Simulation summary

formula & symmetry & observed & functional & formation energy [eV/atom] \\
\hline
EuAl2Te4 & I422 & - & r²SCAN & -1.0 \\
Hf2Os2Ir4B & P4/mmm & - & r²SCAN & -0.7 \\
tetragonal Na3PS4 & - & - & HSE06 & -1.0 \\
AgScP2Se6 & P-31c & - & r²SCAN & -0.6 \\
InI3 & C2/m & InI3 (P21/c): formation enthalpy = -55 kcal/mol (298 K) & optB86b-vdW & -0.4 \\
Cs3FeO3 & P2_1/m & - & r2SCAN+rVV10 & -1.6 \\
TlBa2I5 & Cc & - & GGA-PBE & -1.5 \\
W3Ni2N & P4132 & - & r²SCAN & -0.2 \\
Ca2CuO2Cl2 & I4/mmm & - & r2SCAN+rVV10 & -2.4 \\
ScCr(BO3)2 & R-3 & - & r2SCAN+U & -3.0 \\
NpPd2Cd3 & P6/mmm & - & GGA-PBE & -0.1 \\
LaCoNi3B4 & P-1 & - & GGA-PBE & -0.4 \\